DFT results

intermetallic La3Cu2 [I4/mmm, No. 139] was studied in r2SCAN, where its maximum local moment m_max equals 0.15 μ_B, its net magnetization equals 0.06 T, its Fermi-level spin polarization magnitude equals 4 % and its energetic preference for ferromagnetism over the lowest-lying alternative ordering equals 13 meV per magnetic atom.

a (110)-oriented intermetallic Fe7Pt surface [Im-3m, No. 229] (slab: large) was studied in r2SCAN, where its carbon adsorption energy calculated with the r²SCAN functional equals 1.48 eV, its oxygen adsorption energy calculated with the r²SCAN functional equals -1.28 eV and its carbon adsorption energy minus oxygen adsorption energy with the r2SCAN meta-GGA functional equals 2.765 eV.

Within r2SCAN, Li2GeS3 [Cmc2_1, No. 36] is found to have a bulk modulus B of 37 GPa.

Within r2SCAN+rVV10, magnesium mercury telluride (Mg2HgTe3) [Cc, No. 9] is found to have a computed min. direct gap of 1.71 eV.

nickel oxide (Ni5O8) [R-3m, No. 166] was studied in r2SCAN+U+rVV10, where its bulk modulus B equals 136 GPa.

Within r2SCAN+U+rVV10, manganese tin oxide (MnSn2O6) [Pbcn, No. 60] is found to have a shear modulus of 104 GPa and a modulus of elasticity of 268 GPa.

Within r2SCAN, neutral v(N) in scandium titanium nitride (ScTi2N2) [Immm, No. 71] is found to have a total magnetic moment change ΔM upon vacancy formation of 0.00 μ_B.

chalcopyrite AlAgTe2 (start: r²SCAN) was studied in GW (G₀W₀@r2SCAN), where its computed band gap Eg equals 2.5 eV. Experimentally, it has a band gap of 2.2 eV (chalcopyrite).

barium iron tantalum oxide (Ba3FeTa2O9) [P-3m1, No. 164] was studied in HSE06, where its computed min. direct gap equals 2.51 eV.

Within HSE06, zirconium tin oxide (ZrSnO4) [P2/c, No. 13] is found to have an atomic volume of 12 A^3/atom.

BaP2F12 [P-4m2, No. 115] was studied in r2SCAN+U ΔSCF, scaled to measurement, where its estimated lowest 4f→5d absorption energy of Ce³⁺ equals 5.27 eV.

MoTi12Zr3Ba16O48 [Cm, No. 8] was studied in r2SCAN, where its atomic volume equals 13 A^3/atom.